DFT results

NbI3 in C2/m, #12
functional: r2SCAN+rVV10
bulk/shear modulus ratio: 1.38
compressional wave velocity: 2.24 km s⁻¹
transverse elastic wave velocity vt: 1.36 km s⁻¹
average sound velocity: 1.50 km s⁻¹
Debye temperature: 135 K
minimum lattice thermal conductivity: 0.25 W/(m K)

CaSn5 in Cmmm, #65
functional: DFT-r2SCAN
mean Ca Bader volume: 15.0 Å3
mean Sn Bader volume: 30.4 Å3

Fr2TaAt6 in I4/mmm, #139
functional: r2SCAN+rVV10
formation energy: -0.86 eV per atom

Tb3NS3 in Pnma, #62
functional: DFT-HSE06
remark: 4f levels left out
calculated Eg^dir: 2.22 eV

MnFe2I6Br2 in P-3, #147
functional: r2SCAN+U+rVV10 shifted to the HSE06 gap
n(E ⊥ c) at 589 nm: 3.06
refractive index nc at 589 nm: 2.66

Sn3AsTeS in P21/m, #11
functional: r2SCAN+rVV10
DOS at EF with SOC: 0.31 per eV per atom

FeNi in P63/mmc
functional: DFT-r2SCAN
mean Fe Bader volume: 10.9 Å3
mean Ni Bader volume: 11.5 Å3

SrHf4Se8 in R-3m, #166
functional: r2SCAN+rVV10
imaginary dielectric function ε2 (interband only) at 0.5 eV: 3.8
imaginary dielectric function ε2 (interband only) at 0.75 eV: 0.64
imaginary dielectric function ε2 (interband only) at 1 eV: 0.21
imaginary dielectric function ε2 (interband only) at 1.25 eV: 0.08
imaginary dielectric function ε2 (interband only) at 1.5 eV: 0.04
imaginary dielectric function ε2 (interband only) at 2 eV: 0.48

Ca2Pd7Al12 in P-6, #174
functional: DFT-r2SCAN
mean atomic volume: 16.8 Å3/atom

TaSb in P4/nmm, #129
functional: r2SCAN+rVV10
imaginary dielectric function ε2 (interband only) at 3 eV: 19
imaginary dielectric function ε2 (interband only) at 5 eV: 16

Ca6NiBi2 in P-62m, #189
functional: r2SCAN+rVV10
formation energy: -0.57 eV per atom

K2PdPtBr6 in Fm-3m
functional: r2SCAN+rVV10
mean atomic volume: 27.7 Å3/atom